{"compound": "Be3Li2GeN4", "space_group": "C2/m", "method": "r²SCAN", "formation energy [eV per atom]": -0.90}